First-principles data

Crystal & Symmetry & System & Functional & Remark & Defect formation energy [eV] \\
\hline
Pb8S5Se3 & P-1 & neutral Se-on-Pb antisite (site 4 of 4), 32-atom cell, from the pure elements & DFT (PBEsol) & - & 2.26 \\
InGa6As7 & I-4m2 & neutral In-on-As antisite (site 1 of 4), 28-atom cell, from the pure elements & PBEsol+D3 & doubtful: it includes the strain energy of another functional's geometry & 2.25 \\
Sc$_5$Se$_4$ & I4/m & neutral V$_{\mathrm{Se}}$, 27-atom cell, Sc-rich & r²SCAN+SOC & - & 1.35 \\
Sr$_2$Rh$_3$Zn & R$\bar{3}$m & neutral V$_{\mathrm{Rh}}$, 24-atom cell, from the pure elements & TM & doubtful: it includes the strain energy of another functional's geometry & 1.23 \\
Ta2RuSi2 & C2/m & neutral Ta vacancy, 30-atom cell, from the pure elements & MACE-MPA-0 (machine-learned potential) & - & 1.80 \\
Mg$_4$SnSiO$_8$ & P3m1 & neutral Li$_{\mathrm{i}}$, 42-atom cell, from the pure elements & r²SCAN+D3(BJ)-ATM & - & -0.60 \\
IrCoNiAl$_3$ & Amm2 & neutral V$_{\mathrm{Co}}$, 24-atom cell, from the pure elements & hybrid DFT (HSE06) & doubtful: it includes the strain energy of another functional's geometry & 1.43 \\
Mg$_2$CrMn$_3$S$_8$ & R$\bar{3}$m & neutral V$_{\mathrm{S}}$ (next to 1 Cr, 1 Mg and 2 Mn), 28-atom cell, from the pure elements & DFT (r2SCAN) & doubtful: it includes the strain energy of another functional's geometry & 1.99 \\